Computed values

formula & symmetry & functional & result \\
\hline
hexagonal AgGaZr & #194 & PBEsol & elastic constant C33 141.4 GPa; elastic constant C44 56.04 GPa; Poisson's ratio (Hill average) 0.294; longitudinal speed of sound in a polycrystal 4.877 km/s; transverse speed of sound in a polycrystal 2.635 km/s; elastic Debye temperature 335.6 K \\
trigonal CaCl$_6$CsSb & #149 & PBEsol & elastic constant C33 12.55 GPa; elastic constant C44 6.03 GPa; median energy of the optical transitions 7.128 eV; Poisson's ratio (Hill average) 0.352; longitudinal speed of sound in a polycrystal 2.702 km/s; transverse speed of sound in a polycrystal 1.289 km/s \\
NbCr3Al2C2 & P3m1 & r2SCAN & elastic constant C33 350.7 GPa; elastic constant C44 150.3 GPa; Poisson's ratio (Hill average) 0.215; longitudinal speed of sound in a polycrystal 8.121 km/s; transverse speed of sound in a polycrystal 4.893 km/s; elastic Debye temperature 706.7 K \\
SiBi4Se7 & P-3m1 & BEEF-vdW & elastic constant C33 18.20 GPa; elastic constant C44 6.45 GPa; Poisson's ratio (Hill average) 0.240 \\
tetragonal BeCdO$_2$ & #122 & HSE06 & elastic constant C33 149.3 GPa; elastic constant C44 97.47 GPa; Poisson's ratio (Hill average) 0.318; longitudinal speed of sound in a polycrystal 6.233 km/s; transverse speed of sound in a polycrystal 3.220 km/s; elastic Debye temperature 491.3 K \\
tetragonal C$_4$WZr$_4$ & #87 & HSE12s & elastic constant C33 429.4 GPa; elastic constant C44 129.1 GPa; Poisson's ratio (Hill average) 0.216; longitudinal speed of sound in a polycrystal 7.267 km/s; transverse speed of sound in a polycrystal 4.376 km/s; elastic Debye temperature 605.6 K \\
hexagonal Ti2AlO & P63/mmc & r2SCAN & elastic constant C33 298.6 GPa; elastic constant C44 116.3 GPa; Poisson's ratio (Hill average) 0.238; longitudinal speed of sound in a polycrystal 8.291 km/s; transverse speed of sound in a polycrystal 4.862 km/s; elastic Debye temperature 686.0 K \\
tetragonal C$_2$Ti$_2$W & #127 & PBEsol & elastic constant C33 520.7 GPa; elastic constant C44 210.5 GPa; Poisson's ratio (Hill average) 0.215; longitudinal speed of sound in a polycrystal 7.602 km/s; transverse speed of sound in a polycrystal 4.579 km/s; elastic Debye temperature 691.9 K \\
NTi$_2$Zn MAX phase & - & r2SCAN & elastic constant C33 267.4 GPa; elastic constant C44 90.64 GPa; Poisson's ratio (Hill average) 0.223; longitudinal speed of sound in a polycrystal 7.188 km/s; transverse speed of sound in a polycrystal 4.294 km/s; elastic Debye temperature 601.6 K \\
tetragonal CaGe$_2$PdPt & #119 & PBEsol & elastic constant C33 162.9 GPa; elastic constant C44 35.26 GPa; Poisson's ratio (Hill average) 0.395; longitudinal speed of sound in a polycrystal 3.904 km/s; transverse speed of sound in a polycrystal 1.624 km/s; elastic Debye temperature 206.7 K \\
CsRbMg2SbP & P-3m1 & PBEsol & elastic constant C33 28.71 GPa; elastic constant C44 11.88 GPa; Poisson's ratio (Hill average) 0.238; longitudinal speed of sound in a polycrystal 3.647 km/s; transverse speed of sound in a polycrystal 2.139 km/s; elastic Debye temperature 217.0 K \\
Ca2ScAg4Ge3 & P-4m2 & r2SCAN & elastic constant C33 111.7 GPa; elastic constant C44 27.00 GPa; Poisson's ratio (Hill average) 0.338; longitudinal speed of sound in a polycrystal 4.146 km/s; transverse speed of sound in a polycrystal 2.050 km/s; elastic Debye temperature 247.9 K \\